211 MAX phase Ta2AlC, Pt_Al center, 1 in 8
functional: PBEsol
average DOS within approximately ±0.4 eV of the Fermi level: 0.360 states/eV per atom

platinum cobalt oxide (PtCoO2) [R-3m, #166], Cl_O center, 1 in 14
functional: PBEsol
average DOS within approximately ±0.4 eV of the Fermi level: 0.404 states/eV per atom

Al3N2As [I-4m2, #119], Se_As center, under -0.75% of biaxial strain in the (001) plane (on the ordered crystal's own axes), 20% Se
functional: LDA
average DOS within approximately ±0.4 eV of the Fermi level: 0.115 states/eV per atom

tantalum lead selenide (TaPbSe2) [Cmcm, #63]
functional: SG4
average DOS within approximately ±0.4 eV of the Fermi level: 0.412 states/eV per atom

Ag3SbTe4 [C2/m], neutral Ag-on-Te antisite (next to 4 Ag and 2 Sb), 24-atom cell
functional: HSE06
average DOS within approximately ±0.4 eV of the Fermi level: 0.340 states/eV per atom

barium titanium oxide (Ba2Ti6O13) [C2/m, #12]
functional: r2SCAN
average DOS within approximately ±0.4 eV of the Fermi level: 0.313 states/eV per atom

HfTiNi2Cu2Ga2 [P-4m2, #115], V_Cu[0] center, 32-atom cell
functional: r2SCAN
average DOS within approximately ±0.4 eV of the Fermi level: 0.458 states/eV per atom

InSb3SeTe5 [R3m, #160], V_Te[0] center (site 4 of 5), 40-atom cell
functional: mBEEF
average DOS within approximately ±0.4 eV of the Fermi level: 0.202 states/eV per atom